Q: What does GGA-PBEsol give for a (10-10)-oriented surface of HfTaN2 [P-3m1, No. 164] (7.7 Å film)?
A: The E_surf is 1.92 J/m^2.